Computed values

At the r2SCAN-D4/SMD//B3LYP-D4 level, the breaking of the germanium-germanium bond in Ge(GeH3)3-GeH3 (a molecular model of germanium) by the HF2⁻ ion in water (3 additional explicit water molecules, 1 M etchant, direct pathway without adduct formation) (remark: this method missed its lab check) shows a relative Gibbs energy of the pre-reactive complex (25 °C, separated reactants as zero) of 28.9 kJ mol⁻¹, a relative Gibbs energy ΔG of the intermediate (bond cleaved, incoming group bound to the central atom, 25 °C, separated reactants as zero) of 155.6 kJ mol⁻¹, a free energy of the second transition state (2 hydrogen transfers) with respect to the isolated reactants at 25 °C of 163.8 kJ mol⁻¹ and a Gibbs free energy of the product complex relative to the separated reactants at 25 °C of 53.3 kJ mol⁻¹.

At the r2SCAN-D4/SMD//B3LYP-D4 level, the Si-O bond-breaking reaction of water with the borosilicate glass model Si(OH)3-OB(OH)2 in aqueous solution (associative mechanism, in pure water, 3 extra water molecules treated explicitly) (remark: this method missed its lab check) shows a relative Gibbs energy of the pre-reactive complex (25 °C, separated reactants as zero) of 4.1 kJ mol⁻¹, a Gibbs free energy of the first intermediate (adduct) relative to the separated reactants at 25 °C of 43.3 kJ mol⁻¹, a free energy of the second transition state (2 hydrogen transfers) with respect to the isolated reactants at 25 °C of 60.7 kJ mol⁻¹, a Gibbs free energy of the second intermediate (adduct) relative to the separated reactants at 25 °C of 64.6 kJ mol⁻¹ and a Gibbs free energy of the product complex relative to the separated reactants at 25 °C of 5.4 kJ mol⁻¹.

According to r2SCAN-D4/SMD//B3LYP-D4, the aqueous cleavage of the Si-Si bond of SiH3-SiH3 (a cluster model of silicon) by two HF (3 further explicit waters, etchant at 1 mol/L, its parts already together, direct path with no adduct) (remark: this method missed its lab check) has a relative Gibbs energy of the pre-reactive complex (25 °C, separated reactants as zero) of 26.7 kJ mol⁻¹, a free-energy barrier from the separated reactants for Si–F bond formation and Si–Si bond cleavage with 5 hydrogen transfers at 25 °C of 115.0 kJ mol⁻¹ and a Gibbs free energy of the product complex relative to the separated reactants at 25 °C of -45.5 kJ mol⁻¹.

According to LC-ωPBE-D3(BJ)/SMD//B3LYP-D4, the aqueous cleavage of the Si-H bond of Si(OSiH3)3-H (a cluster model of silicon's native oxide) by water (helped by H3PO4) (associative attack at 1 molar etchant, with 3 more water molecules included explicitly) (remark: this method missed its lab check) has a relative Gibbs energy of the pre-reactive complex (25 °C, separated reactants as zero) of 34.6 kJ mol⁻¹, a ΔG of the adduct intermediate with respect to the separate reactants at 25 °C of 79.5 kJ mol⁻¹, a free energy of the second transition state (Si–H bond breaking with 2 hydrogen transfers) with respect to the isolated reactants at 25 °C of 108.3 kJ mol⁻¹ and a Gibbs free energy of the product complex relative to the separated reactants at 25 °C of -56.2 kJ mol⁻¹.

According to r2SCAN-D4/SMD//B3LYP-D4, the aqueous cleavage of the Si-C bond of Si(OSiH3)3-CH3 (a cluster model of a low-k organosilicate) by F⁻ with NH4⁺ (3 further explicit waters, etchant at 1 mol/L, its parts already together, direct path with no adduct) (remark: this method missed its lab check) has a relative Gibbs energy of the pre-reactive complex (25 °C, separated reactants as zero) of 31.9 kJ mol⁻¹, a Gibbs energy of the transition state relative to the separated reactants (Si-F forms, Si-C breaks and H transfer, 25 °C) of 172.4 kJ/mol and a Gibbs free energy of the product complex relative to the separated reactants at 25 °C of -66.2 kJ mol⁻¹.

According to ωB97M-V/SMD//B3LYP-D4, the aqueous cleavage of the Sb-O bond of Sb(OH)2-OSb(OH)2 (a cluster model of the native oxide of a III-V compound of Sb) by OH⁻ (3 further explicit waters, etchant at 1 mol/L, associative path) (remark: this method missed its lab check) has a relative Gibbs energy of the pre-reactive complex (25 °C, separated reactants as zero) of 3.9 kJ mol⁻¹, a ΔG‡(TS1) vs. separated reactants (Sb–O formation + H transfer, 25 °C) of 25.3 kJ mol⁻¹, a ΔG of the adduct intermediate with respect to the separate reactants at 25 °C of 9.0 kJ mol⁻¹, a Gibbs energy of the second transition state relative to the separated reactants (Sb-O forms and Sb-O breaks, 25 °C) of 26.1 kJ/mol and a Gibbs free energy of the product complex relative to the separated reactants at 25 °C of 15.4 kJ mol⁻¹.

At the r2SCAN-D4/SMD//B3LYP-D4 level, the aqueous cleavage of the Si-O bond of Si(OSiH3)F2-OSiH3 (a cluster model of SiO2) by HF with HCl (3 further explicit waters, etchant at 1 mol/L, its parts already together, associative path) (remark: this method missed its lab check) shows a relative Gibbs energy of the pre-reactive complex (25 °C, separated reactants as zero) of 23.4 kJ mol⁻¹, a ΔG‡(TS1) vs. separated reactants (Si–F formation + H transfer, 25 °C) of 44.1 kJ mol⁻¹, a Gibbs free energy of the first intermediate (adduct) relative to the separated reactants at 25 °C of 36.5 kJ mol⁻¹, a free energy of the hydrogen-transfer transition state TS2 with respect to the isolated reactants at 25 °C of 41.8 kJ mol⁻¹, a Gibbs free energy of the second intermediate (adduct) relative to the separated reactants at 25 °C of 40.7 kJ mol⁻¹ and a relative Gibbs energy of TS3 (Si-O scission, 25 °C, separated reactants = 0) of 47.9 kJ mol⁻¹.

According to PBE0-D3(BJ)/SMD//B3LYP-D4, the aqueous oxidation of the Si-Si bond of SiH(OSiH3)(SiH3)-SiH3 (a cluster model of silicon's native oxide) by H2O2 (3 more waters included explicitly, 1 mol dm⁻³ etchant, oxidation proceeds stepwise) (remark: this method missed its lab check) has a relative Gibbs energy of the pre-reactive complex (25 °C, separated reactants as zero) of 27.3 kJ mol⁻¹, a ΔG of the adduct intermediate with respect to the separate reactants at 25 °C of 72.9 kJ mol⁻¹, a free energy of the second transition state (formation of the Si-O bond, cleavage of the Si-Si and O-O bonds and 2 hydrogen transfers) with respect to the isolated reactants at 25 °C of 81.2 kJ mol⁻¹ and a Gibbs free energy of the product complex relative to the separated reactants at 25 °C of -473.0 kJ mol⁻¹.